BaAs₂H₈ in C2/m, monoclinic / MN15 / theoretical smallest direct gap 3.655 eV
Hf2O in P-3m1 / GGA-PBEsol (remark: doubtful: two programs disagree under PBEsol) / volume 14.9 Å³ per atom